First-principles data

Crystal; Case; Theory; Result
gas-phase silyl-transfer TS leading from the reactants RhCl(PF3)2 and SiH2Cl2 to the products Rh(SiHCl2)(PF3)2 and HCl; singlet path, step 1 of 2; ωB97X-D3(BJ); "Rh-Cl distance (bond that the reaction breaks) 2.31 Å; Rh-Cl Mayer bond order (bond that the reaction breaks) 0.85; H-Si distance (bond that the reaction breaks) 2.24 Å; H-Si Mayer bond order (bond that the reaction breaks) 0.14; Rh-Si distance (bond that the reaction forms) 2.27 Å; Rh-Si Mayer bond order (bond that the reaction forms) 0.96"
bimolecular gas-phase exchange RhCl(PF3)2 + Al(CH3)3 → Rh(CH3)(PF3)2 + Al(CH3)2Cl; -; ωB97X-D3(BJ); "Rh-Cl distance (reacting bond in the first reactant) 2.26 Å; Rh-Cl Mayer bond order (reacting bond in the first reactant) 0.86; Hirshfeld charge on the Rh in the first reactant 0.13 e; Al-C distance (reacting bond in the second reactant) 1.96 Å; Al-C Mayer bond order (reacting bond in the second reactant) 1.05; Hirshfeld charge on the Al in the second reactant 0.59 e"